Calculated properties

## TiNb3C2N2 (space group R3m), neutral Ti vacancy (VTi), 32-atom supercell
HSE06 results
DOS within ~0.4 eV of EF: 0.250 states/eV per atom

## Ba2PdAu3Ga4 (space group P-4m2), neutral Ga vacancy (VGa) (site 2 of 3), 30-atom supercell
PBEsol results
DOS within ~0.4 eV of EF: 0.557 states/eV per atom

## MgTiIrRh (space group F-43m), Ag substituting for Rh, 1 in 8
HSE06 results
DOS within ~0.4 eV of EF: 0.220 states/eV per atom

## Cu3AsSSe3 (space group Cm)
PBEsol results
DOS within ~0.4 eV of EF: 0.374 states/eV per atom

## La4Pt3Zn (space group Pmm2)
HSE06 results
DOS within ~0.4 eV of EF: 0.643 states/eV per atom

## TiIrCo4 (space group F-43m), Fe on the Co site (FeCo), 1 out of 16
PBEsol results
DOS within ~0.4 eV of EF: 1.205 states/eV per atom
DOS spin polarization near EF: -47.98 %
total magnetization of the cell: 24.21 Bohr magnetons
maximum local spin moment: 2.297 Bohr magnetons

## Ba2TiNbO6 (space group Fm-3m), Pb on the Ti site (PbTi), 1 out of 4
PBEsol results
DOS within ~0.4 eV of EF: 0.122 states/eV per atom

## YNb2Al4 (space group I4/mmm), neutral Nb-on-Al antisite, 28-atom cell
OFR2 results
remark: doubtful: the average over energy may be far from the value at the Fermi level itself, and can even change the other way
DOS within ~0.4 eV of EF: 0.618 states/eV per atom

## Sb8Te3 (space group C2/m), neutral Sb vacancy (VSb) (site 2 of 4), 33-atom supercell
r2SCAN+D3(BJ) results
DOS within ~0.4 eV of EF: 0.278 states/eV per atom

## V5Tl (space group Cmmm)
HSE06 results
DOS within ~0.4 eV of EF: 0.520 states/eV per atom

## Ti4C3S (space group P63/mmc), F on the C site (FC) (site 2 of 2), dopant: F, 16.7%
r2SCAN+rVV10 results
DOS within ~0.4 eV of EF: 0.414 states/eV per atom

## TiNb10 (space group C2/m), Mo on the Nb site (MoNb) (site 1 of 5), 1 out of 30
PBEsol results
DOS within ~0.4 eV of EF: 1.399 states/eV per atom

## TiPd6Bi (space group P4/mmm), neutral Pd vacancy (VPd) (next to 8 Pd and 4 Ti), 32-atom supercell
PBEsol results
DOS within ~0.4 eV of EF: 0.518 states/eV per atom

## HfCo2NiSi5 (space group P3m1)
r2SCAN+rVV10 results
DOS within ~0.4 eV of EF: 0.350 states/eV per atom

## Nb6FeSn2 (space group P31m)
PBEsol results
DOS within ~0.4 eV of EF: 0.797 states/eV per atom

## HfCo2Ga (space group P63/mmc), W on the Hf site (WHf), dopant: W, 25%
LDA results
DOS within ~0.4 eV of EF: 1.068 states/eV per atom

## Hf2NbS3Te3 (space group P3m1), neutral Hf vacancy (VHf) (next to 6 S), 36-atom supercell
HSE12 results
DOS within ~0.4 eV of EF: 0.448 states/eV per atom

## Ti7VSi8 (space group Pmmm), Ta on the Ti site (Ta_Ti) (site 5 of 5), 1 out of 14
optB86b-vdW results
DOS within ~0.4 eV of EF: 0.653 states/eV per atom

## Y4Pd3Cu (space group Pmm2), neutral Cu on the Y site (CuY) (next to 2 Cu and 5 Pd), 32-atom supercell
r2SCAN results
DOS within ~0.4 eV of EF: 0.653 states/eV per atom

## BaZn3Al4 (space group P4/mmm), Pb on the Al site (PbAl), 1 out of 16
r2SCAN results
DOS within ~0.4 eV of EF: 0.313 states/eV per atom

## ordered Cd0.5Zn0.5PbAs2 (space group I-4)
PBEsol results
DOS within ~0.4 eV of EF: 0.136 states/eV per atom

## VWMoRu (space group F-43m), Hf on the vanadium site (Hf_V), 1 out of 8
PBEsol results
DOS within ~0.4 eV of EF: 0.947 states/eV per atom

## LaYAsSb (space group R3m), neutral Sb interstitial (Sb_i), 28-atom supercell
r2SCAN results
DOS within ~0.4 eV of EF: 0.226 states/eV per atom

## MgPd5Ga2 (space group I4/mmm), neutral Mg on the Ga site (MgGa), 32-atom supercell
r2SCAN+SOC results
DOS within ~0.4 eV of EF: 0.266 states/eV per atom

## Ti5Ru2C3 (space group R-3m)
r2SCAN results
DOS within ~0.4 eV of EF: 0.526 states/eV per atom

## Fe7Co5Ni2 (space group P4/mmm), Pt on the Fe site (PtFe) (site 4 of 4), dopant: Pt, 14.3%
r2SCAN results
DOS within ~0.4 eV of EF: 0.479 states/eV per atom
DOS spin polarization near EF: -41.70 %
total magnetization of the cell: 28.8 Bohr magnetons
maximum local spin moment: 3.117 Bohr magnetons

## Sc8CdGa23 (space group P4/mmm)
LDA results
DOS within ~0.4 eV of EF: 0.356 states/eV per atom

## Be12Nb (space group I4/mmm)
HSE06 results
DOS within ~0.4 eV of EF: 0.157 states/eV per atom

## Y4PtIn3 (space group P4/mmm), Au substituting for Pt, 1 in 4
r2SCAN results
DOS within ~0.4 eV of EF: 0.550 states/eV per atom

## Ca2GaAl (space group Cmcm), neutral Ga-on-Al antisite, 32-atom cell
r2SCAN results
DOS within ~0.4 eV of EF: 0.557 states/eV per atom

## YbCo2 (space group Fd-3m), Ti on the Yb site (TiYb), dopant: Ti, 25%
PBEsol results
remark: doubtful; 4f moments left out
DOS within ~0.4 eV of EF: 1.286 states/eV per atom
DOS spin polarization near EF: -33.69 %
total magnetization of the cell: 4.228 Bohr magnetons

## Cr2FePt9 (space group P4/mmm), neutral Pt-on-Fe antisite, 48-atom cell
r2SCAN results
DOS within ~0.4 eV of EF: 0.999 states/eV per atom
DOS spin polarization near EF: 35.12 %
total magnetization of the cell: 39.46 Bohr magnetons
maximum local spin moment: 3.602 Bohr magnetons